Calculated properties

compound, symmetry, case, method, remark, result
(120) AlInPd3Pt surface, #31, -, RPBE, -, adsorption energy of O by RPBE 0.39 eV; adsorption energy of CO by RPBE -1.36 eV; adsorption energy of O less that of CO by RPBE 1.75 eV
(211) CePd3S4 surface, #223, -, RPBE, -, adsorption energy of O by RPBE 0.78 eV; adsorption energy of CO by RPBE -0.94 eV; adsorption energy of O less that of CO by RPBE 1.72 eV
(100) Co3InN surface, #221, -, RPBE, -, adsorption energy of O by RPBE 0.94 eV; adsorption energy of CO by RPBE -1.60 eV; adsorption energy of O less that of CO by RPBE 2.54 eV
(0001) Pt2Se3 surface, #166, -, RPBE, -, adsorption energy of O by RPBE 2.45 eV; adsorption energy of OOH by RPBE 5.13 eV; adsorption energy of O less that of OOH by RPBE -2.69 eV
(100) Ag2CsPdRbTe3 surface, #57, -, RPBE, relaxed again to an a axis 7% longer than its try's, adsorption energy of O by RPBE 1.51 eV
(0001) GaNiSn surface, #166, -, RPBE, -, adsorption energy of O by RPBE 1.28 eV; adsorption energy of H2O by RPBE -0.05 eV; adsorption energy of O less that of H2O by RPBE 1.33 eV
(101) L10 iron palladium surface, -, slab: large, RPBE, -, adsorption energy of O by RPBE -0.05 eV
(001) Co5MnPt4 surface, #5, slab: large, RPBE, -, adsorption energy of O by RPBE 0.59 eV
(010) Co13Ni3 surface, #38, -, RPBE, -, adsorption energy of O by RPBE -0.01 eV
(0001) B7Cd3Ti4Zn surface, #164, -, RPBE, -, adsorption energy of O by RPBE 1.32 eV
Mn6Pd7Ge5, Imm2, "(101) surface, slab: large", RPBE, -, adsorption energy of O by RPBE 0.56 eV
(0001) AgAu2 surface, #164, slab: large, RPBE, -, adsorption energy of O by RPBE 2.60 eV; adsorption energy of OH by RPBE 1.44 eV; adsorption energy of O less that of OH by RPBE 1.16 eV
A15 Mo3Pt, -, slab: large, RPBE, −1.55 eV and −2.06 eV on other faces, adsorption energy of O by RPBE -1.51 eV
(100) AlPt2Zn surface, #4, -, RPBE, -, adsorption energy of O by RPBE 0.58 eV; adsorption energy of CO by RPBE -1.08 eV; adsorption energy of O less that of CO by RPBE 1.66 eV
(111) As2BaRu2 surface, #70, -, RPBE, -, adsorption energy of O by RPBE 0.28 eV; adsorption energy of C by RPBE 2.70 eV; adsorption energy of C less that of O by RPBE 2.41 eV
(111) B4Co19Si8 surface, #5, -, RPBE, -, adsorption energy of O by RPBE -0.73 eV; adsorption energy of N by RPBE -0.66 eV; adsorption energy of N less that of O by RPBE 0.07 eV
AsRh2Y, #62, -, RPBE, −1.01 eV and −0.96 eV on other faces, adsorption energy of O by RPBE -0.76 eV
(001) CsO6Rh3 surface, #8, -, RPBE, -, adsorption energy of O by RPBE 3.25 eV; adsorption energy of OOH by RPBE 4.02 eV; adsorption energy of O less that of OOH by RPBE -0.76 eV
Hg2GeSiAs4, I-4, (110) surface, RPBE, relaxed again to a volume 9% larger than its try's, adsorption energy of O by RPBE -0.03 eV; adsorption energy of CO by RPBE -0.13 eV; adsorption energy of O less that of CO by RPBE 0.10 eV
MgNi4Zn5Ge2, Imma, -, RPBE, −0.14 eV on another face, adsorption energy of O by RPBE -0.40 eV
(112) Co2GeMn2Ni2Sn surface, #47, -, RPBE, -, adsorption energy of O by RPBE -0.14 eV; adsorption energy of C by RPBE 1.87 eV; adsorption energy of C less that of O by RPBE 2.02 eV
(101) GeMnPd surface, #46, slab: large, RPBE, -, adsorption energy of O by RPBE 0.17 eV
(012) FeNi2 surface, #51, -, RPBE, -, adsorption energy of O by RPBE -0.25 eV
(112) LaPd5Si surface, #123, -, RPBE, -, adsorption energy of O by RPBE 0.02 eV; adsorption energy of CO by RPBE -1.27 eV; adsorption energy of O less that of CO by RPBE 1.29 eV
(001) HMo5TaTe8 surface, #2, -, RPBE, -, adsorption energy of O by RPBE -0.62 eV; adsorption energy of C by RPBE 3.42 eV; adsorption energy of C less that of O by RPBE 4.04 eV
VCu, P4/nmm, (001) surface, RPBE, -, adsorption energy of O by RPBE -0.86 eV; adsorption energy of CO by RPBE -1.03 eV; adsorption energy of O less that of CO by RPBE 0.17 eV
Zr16Au17In15, I-43m, (110) surface, RPBE, -, adsorption energy of O by RPBE -2.06 eV
Cu4Pt10Ta, #87, slab: large, RPBE, −0.32 eV on another face, adsorption energy of O by RPBE 1.66 eV
(001) AgAu11Cu10Ni2 surface, #123, slab: large, RPBE, -, adsorption energy of O by RPBE 2.67 eV; adsorption energy of OOH by RPBE 4.49 eV; adsorption energy of O less that of OOH by RPBE -1.82 eV
(110) Be2Ir2Zn surface, #139, -, RPBE, -, adsorption energy of O by RPBE -0.29 eV
NiCu2Al3, P-3m1, slab: large, RPBE, -, adsorption energy of O by RPBE -0.52 eV
(010) GaNi8Rh surface, #65, -, RPBE, -, adsorption energy of O by RPBE 0.10 eV; adsorption energy of OH by RPBE -0.12 eV; adsorption energy of O less that of OH by RPBE 0.23 eV